Calculated properties

formula  symmetry  system  theory  electron affinity [eV]
HgBiAs  P3m1  (11-20) surface, 10.2 Å film  r2SCAN  3.83